When a (010) slab of Y₂Zn₃ intermetallic (Immm) is calculated with r2SCAN, the electron work function is 3.80 eV.
When a (101̄) slab of Fe₆Ga₂Al intermetallic (C2/m) is calculated with r2SCAN, the electron work function is 3.94 eV.
When a (130) slab of CaPtZn intermetallic (Cmcm) is calculated with r2SCAN, the electron work function is 3.33 eV.
We ran PBEsol on the (100) surface of rock-salt YBi (Fm-3m) and found that its electron work function is 4.04 eV.
We ran r2SCAN on a (101̄0) slab of gallium titanium nitride GaTi₃N₂ (P6₃/mmc) and found that its electron work function is 3.56 eV.
We ran r2SCAN+rVV10 on a (211) slab of yttrium palladium sulfide YPd₃S₄ (Pm3̄n) and found that its electron work function is 5.04 eV.
When a (011̄1) slab of rhodium aluminum germanide Rh₂AlGe₂ (P3̄m1) is calculated with r2SCAN, the electron work function is 4.64 eV.
When a (017) slab of lanthanum nickel silicide La₃Ni₄Si₄ (Immm) (spin-unpolarized) is calculated with r2SCAN, the electron work function is 3.48 eV.
We ran r2SCAN on a (110) slab of Mn₃Pt₅ intermetallic (Cmmm) and found that its electron work function is 4.37 eV.
When a (102) slab of hafnium zirconium nitride HfZr₅N₃ (C2/m) is calculated with r2SCAN, the electron work function is 3.16 eV.
When a (101̄0) slab of Fe₇Ni₂ intermetallic (P3̄m1) is calculated with r2SCAN, the electron work function is 4.28 eV.
We ran r2SCAN on a (201) slab of CaAg₂Ga intermetallic (Pnma) and found that its electron work function is 3.60 eV.